Computed values

Q: What does r2SCAN ΔSCF give for an O atom (neighbours Zn at 2.09 Å (which has 3 O), In at 2.10 Å (6 O), In at 2.25 Å (5 O), In at 2.33 Å (6 O); 2.57 Å from the defect) at an O vacancy (charge 0; the missing O was bonded to 1 In, 1 Ga and 2 Zn; nearest metals Zn at 1.5 Å, Ga at 2.0 Å, Zn at 2.3 Å, In at 2.9 Å and Ga at 3.3 Å) in glassy InGaZnO$_{4}$ (remark: not checked against measurements; a learned potential made the glass)?
A: The core-level O 1s binding-energy shift (relative to its element's mean in the defect-free film) is -0.06 eV.

Task: estimate the HSE06 result for an O vacancy in a stack of amorphous SiO2 between TaN(001) electrodes with 4.0 more O per nm² (3.9 Å from the electrode's outer plane at interface 1, in the amorphous SiO2, at a site bonded to 2 Si, 8.0×10¹³ per cm²) (remark: one site in one model).
Answer: number of Bader electrons that the electrode gains from the defect 0.00 and shortest distance across the vacancy, Si-Si 2.41 Å

Q: What does r2SCAN give for an In atom (neighbours O at 2.10, 2.12, 2.12, 2.23, 2.42 and 2.52 Å; nearest metal Zn at 3.27 Å; 3.18 Å from the defect) at interstitial H (charge +1; as a hydroxyl; nearest metals Zn at 2.5 Å, In at 2.7 Å, In at 2.8 Å, In at 3.2 Å and In at 3.2 Å) in amorphous In-Ga-Zn-O (In:Ga:Zn = 2:1:1) (remark: such values missed their lab check, which had only other elements; a learned potential made the glass)?
A: The quadrupole coupling C_Q of ¹¹⁵In is -127 MHz and the field-gradient asymmetry η is 0.77.

Task: estimate the r2SCAN+rVV10 result for AlMe2Cl adsorbed on GaN(10-10), with one OH on each top Ga and one H on each top N (coverage 1.01 per nm², intact) (remark: not checked against measurements; counts from the monomer, though the vapour can be largely dimers).
Answer: adsorption energy (negative if bound) -1.95 eV

Task: estimate the scalar-relativistic r2SCAN result for the S + Au system (two neutral atoms in free space) (lowest electronic state found).
Answer: energy of the next electron configuration found above the lowest (0.6 Å apart) 0.98 eV, energy of the next electron configuration found above the lowest (0.9 Å apart) 0.78 eV and energy of the next electron configuration found above the lowest (1 Å apart) 0.75 eV

Task: estimate the HSE06 result for Pca2₁ Hf$_{0.5}$Zr$_{0.5}$O$_{2}$ with Sc on 3.12% and P on 3.12% of the cation sites (stress-free, one quasi-random Hf15Zr15ScPO64 cell) (remark: not checked against measurements).
Answer: theoretical band gap (counting any defect levels) 5.54 eV

Q: What does PBEsol on HSE06 geometries give for N on O's site next to a vacancy of O in Si2N2O [Cmc21] (charge 0, spin 1/2, about Cs symmetry, nucleus: Si with 4 N at 1.69 to 1.73 Å, 1.69 Å from the atom with the most spin, mean of 2 alike)?
A: The net spin on the atom (in its Voronoi cell) is 0.001 electrons.

Q: What does r2SCAN+rVV10//rev-vdW-DF2 give for the reaction SiOC(CH3)(CHC(CH3)(O))* → acac* + Si* on Ni/Si-terminated NiSi(111) (acac: acetylacetonate) (remark: not checked against measurements; the surface itself rearranges)?
A: The reaction energy (each species adsorbed separately) is -0.75 eV.

Task: estimate the rev-vdW-DF2 result for O atom adsorbed on Ru(0001) at an O precoverage of 13.8 nm⁻² (1.02 nm² cell).
Answer: shortest bond from adsorbate O to surface Ru 1.97 Å

Q: What does PBEsol give for a 3-atom Cu cluster on Si(100)-(2×1):Cl with one Cl on each dimer atom (unreacted with the surface) (remark: the same calculation in r2SCAN+rVV10 missed its lab check; an atom lies within the surface; rests on an intact structure that is metastable against reacting with the surface; the flat form isn't level)?
A: The energy of the heaped or upright form less the flat-lying form is 0.27 eV.

Task: estimate the r2SCAN+rVV10//rev-vdW-DF2 result for CH$_{3}$OH(ads) → CH$_{2}$OH(ads) + H(ads) on Rh(111) at a CH$_{2}$CHCH$_{2}$ precoverage of 3.0 nm⁻² (1.01 nm² cell) (remark: the same calculation in rev-vdW-DF2 missed its lab check on clean surfaces' barriers; the slab's lower magnetic state isn't used).
Answer: activation barrier from the adsorbed reactant 0.62 eV and reverse activation barrier from the separately adsorbed products 0.87 eV

Task: estimate the PBEsol result for the (331)[1$\bar{1}$0] STGB in rutile SnO$_{2}$ (remark: not checked against measurements; a lower structure may exist).
Answer: grain boundary energy 1.672 J/m²

Task: estimate the PBEsol (partly with r2SCAN force constants) + T-matrix and Boltzmann transport result for the Al interstitial (Al$_{i}$) in C (carbon) [Fd$\bar{3}$m] (charge -1, no free-carrier scattering) (remark: the same calculation in r2SCAN missed its lab check on dopants that give free carriers; from a small supercell, whose images affect the defect strongly).
Answer: lattice thermal conductivity at 300 K (1e17 defects/cm³) 2290 W/(m K), lattice thermal conductivity at 300 K (1e18 defects/cm³) 2100 W/(m K), lattice thermal conductivity at 300 K (1e19 defects/cm³) 1320 W/(m K) and lattice thermal conductivity at 300 K (1e20 defects/cm³) 512 W/(m K)

Q: What does ωB97M-V//ωB97X-D3(BJ) give for the gas-phase dissociative electron attachment e⁻ + GaMeCl → GaCl⁻ + CH3 (remark: not checked against measurements)?
A: The thermochemical threshold energy at 0 K is 0.65 eV.

Task: estimate the ωB97M-V//PBE0-D3(BJ) result for the gas-phase reaction Sn(NEt2)2 → Sn(NHEt)(NEt2) + C2H4 (remark: not checked against measurements).
Answer: reaction enthalpy at 298 K 59.4 kJ/mol, Gibbs energy of reaction at 298 K and 1 bar 8 kJ/mol, Gibbs energy of reaction at 500 K and 1 bar -28 kJ/mol and Gibbs energy of reaction at 700 K and 1 bar -63 kJ/mol

Task: estimate the ωB97M-V//ωB97X-D3(BJ) result for dissociative ionization of gas-phase InF$_{2}$(NH$_{2}$) by electron impact to give InF(NH$_{2}$)⁺ + F + 2e⁻ (remark: not checked against measurements).
Answer: thermochemical threshold energy at 0 K 12.37 eV

Task: estimate the transition-state theory on ωB97M-V//r2SCAN+rVV10 result for the reaction O-H* + Hf(NMe2)4 → O-Hf(NMe2)3* + HNMe2 (Hf(NMe2)4 = tetrakis(dimethylamido)hafnium) at a full inhibitor layer of acetic acid (bound by AcOH + OH* → C2H3O2* + H2O; 3.4 per nm²), less one molecule per cell, on a-SiO$_{2}$ with a surface OH coverage of 4.1 per nm² (1.45 nm² cell, gas at 10 Pa) (remark: not checked against measurements; from a constrained structure, not a true saddle; one patch of a glass that a learned potential made; the slab has a lower form; with estimated vibrations).
Answer: log10 of the net rate per site in s⁻¹, ignoring competing reactions (150 °C) 3.8, log10 of the net rate per site in s⁻¹, ignoring competing reactions (250 °C) 2.2 and log10 of the net rate per site in s⁻¹, ignoring competing reactions (350 °C) 1.0

Q: What does RPBE give for Ti substituting for Co (Ti$_{Co}$) in fluorite-type cobalt disilicide (remark: not checked against measurements)?
A: The relaxation volume is 11.1 Å³, the slope of the formation energy with tensile biaxial strain in the (001) plane (minimum over orientations) is -328 meV/%, the slope of the formation energy with tensile biaxial strain in the (001) plane (maximum over orientations) is 30 meV/%, the slope of the formation energy with tensile strain under uniaxial stress along [100] (minimum over orientations) is -101 meV/% and the slope of the formation energy with tensile strain under uniaxial stress along [100] (maximum over orientations) is 119 meV/%.

Q: What does PBE0-D3(BJ) give for the gas-phase reaction OCHNCO → NHCO + CO?
A: The magnitude of the transition state's imaginary frequency is 1394 cm-1, the C-H distance in the transition state (breaking bond) is 1.123 Å, the C-N distance in the transition state (breaking bond) is 2.073 Å and the N-H distance in the transition state (forming bond) is 1.569 Å.

Task: estimate the r2SCAN result for an In atom (bonded to 5 O; 3.45 Å from the defect) at interstitial H (charge +1; as a hydroxyl; nearest metals In at 2.7 Å, In at 2.7 Å, In at 2.9 Å, Ga at 2.9 Å and In at 3.0 Å) in a-InGaO (In:Ga = 1:1) (remark: not checked against measurements; a learned potential made the glass; without the cell's charged background, about 0.2 eV higher per unit of positive charge; with the core hole its sign may differ).
Answer: initial-state In 1s binding-energy shift (relative to its element's mean in the defect-free film) 0.24 eV and initial-state In 1s binding-energy shift (relative to the same atom without the defect) 0.01 eV

Q: What does HSE06 give for oxygen interstitial defect in a-In-Zn-O, In/Zn = 5/1 (at a site where it rests at charge 0 as a peroxide ion, with O bonded to In at 2.12 Å, In at 2.19 Å, and O bonded to In at 2.18 Å, In at 2.42 Å, Fermi level at the conduction band minimum, against ½O2) (remark: a learned potential made the glass; not checked against measurements, and a related check on crystals missed; a single hole may be bound too weakly; one site in one model)?
A: The formation energy (charge -1) is 1.04 eV.

Q: What does r2SCAN+rVV10 give for MgCp2 adsorbed on β-Si3N4(0001) with 6.0 NH2 and 6.0 NH per nm² (coverage 0.67 per nm², intact) (remark: partly dissociated, with a bond stretched by over 18%)?
A: The shortest bond from adsorbate Mg to surface N is 2.17 Å, the largest change in Mg-C bond length on adsorption is 0.977 Å and the largest change in C-C bond length on adsorption is 0.015 Å.

Task: estimate the scalar-relativistic MP2 result for the Be + Re system (two neutral atoms in free space) (lowest electronic state found, relative to the separate atoms) (remark: not checked against measurements; lacks spin-orbit coupling, which matters here).
Answer: interaction energy (0.7 Å apart) 158.6 eV, interaction energy (0.8 Å apart) 95.54 eV, interaction energy (0.9 Å apart) 58.29 eV, interaction energy (1 Å apart) 36.38 eV, interaction energy (1.1 Å apart) 23.16 eV and interaction energy (1.2 Å apart) 14.78 eV

Q: What does ωB97M-V/SMD//B3LYP-D4 with no outer waters give for the ligand exchange reaction [Co(NH$_{3}$)$_{2}$(H$_{2}$O)$_{4}$]²⁺ + NH$_{3}$ → [Co(NH$_{3}$)$_{3}$(H$_{2}$O)$_{3}$]²⁺ + H$_{2}$O in water (remark: this method missed its lab check; the method's mean absolute error on like measurements is 8.1 log units)?
A: The log10 of the binding constant at 25 °C is 3.6 and the standard Gibbs energy of reaction at 25 °C is -20.8 kJ/mol.